Within hybrid DFT (HSE06), Rb4CdBr6 (R-3c) is found to have a calculated band gap of 4.50 eV.
K3Cr(CO3)(PO4) (P21/m) was studied in hybrid DFT (HSE06), where its calculated band gap equals 4.01 eV.
Within hybrid DFT (HSE06), Ca3AuIn3Si2 (P-62m) is found to have a calculated band gap of 0.00 eV.
CuCmS2 (P2_1/c) was studied in hybrid DFT (HSE06), where its calculated band gap equals 2.19 eV.
La2RhPdP2 (P-6m2) was studied in DFT (r2SCAN), where its calculated band gap equals 0.00 eV.
Hg3CdSe4 (I-42m) was studied in r²SCAN+rVV10, where its calculated band gap equals 0.00 eV.
Within hybrid DFT (HSE06), Cs3Na2LaCl9 (P-3m1) is found to have a calculated band gap of 0.00 eV.
Within hybrid DFT (HSE06), K2CdGeSe4 (I-4) is found to have a calculated band gap of 2.49 eV.
Within hybrid DFT (HSE06), GaAs is found to have a calculated band gap of 1.36 eV. When GaAs (F-43m) is measured, the band gap is 1.42 eV (zincblende, 298 K).
Within DFT (r2SCAN), AgBi5Nb4O18 (Cm) is found to have a calculated band gap of 2.48 eV.
Sc3CSe2 (C2/m) was studied in hybrid DFT (HSE06), where its calculated band gap equals 0.00 eV.
Within hybrid DFT (HSE06), Cs4HClF2 (P2/m) is found to have a calculated band gap of 4.37 eV.
Tl2Ba3UO9 (P-3m1) was studied in hybrid DFT (HSE06), where its calculated band gap equals 2.30 eV.
KWTeO6 (P-31c) was studied in hybrid DFT (HSE06), where its calculated band gap equals 0.00 eV.
C17H11Cl2CuN3 (P-1) was studied in hybrid DFT (HSE06), where its calculated band gap equals 3.01 eV.
FrK5Cl6 (C2/m) was studied in hybrid DFT (HSE06), where its calculated band gap equals 6.23 eV.
Within DFT (r2SCAN), PtCu2AuZn4 (Pmm2) is found to have a calculated band gap of 0.00 eV.
LiCu3MnS4 (P-43m) was studied in hybrid DFT (HSE06), where its calculated band gap equals 0.00 eV.
CaCo2Sn2 (C2/m) was studied in hybrid DFT (HSE06), where its calculated band gap equals 0.00 eV.
Within r²SCAN+rVV10, GeIBr (P3m1) is found to have a calculated band gap of 2.36 eV.
Cu4Te5O12Cl4 (P4/n) was studied in DFT (r2SCAN), where its calculated band gap equals 1.50 eV.
Within r²SCAN+U+rVV10, Cs2VCl4 (I4/mmm) is found to have a calculated band gap of 2.96 eV.
Within hybrid DFT (HSE06), Cs4Tc6S13 (C2/c) is found to have a calculated band gap of 1.69 eV.
Within hybrid DFT (HSE06), GaSbTe2 (R-3m) is found to have a calculated band gap of 0.00 eV.
Within hybrid DFT (HSE06), PbPtTiO6 (P-31c) is found to have a calculated band gap of 1.69 eV.
Within r²SCAN+rVV10, Cu2Br3F (C2/m) is found to have a calculated band gap of 0.00 eV.
BaLaON (Pmc2_1) was studied in hybrid DFT (HSE06), where its calculated band gap equals 2.12 eV.
Within DFT (r2SCAN), Cu5Au4Al (P-1) is found to have a calculated band gap of 0.00 eV.
Ba3Be2O5 (P2_1/c) was studied in hybrid DFT (HSE06), where its calculated band gap equals 5.03 eV.
K2WF6 (P4_2/mnm) was studied in r²SCAN+U, where its calculated band gap equals 2.36 eV.
Within hybrid DFT (HSE06), Eu(SO4)(OH) (P2_1/c) is found to have a calculated band gap of 2.99 eV.
Within hybrid DFT (HSE06), BaCo2V2O8 (I4_1/acd) is found to have a calculated band gap of 3.81 eV.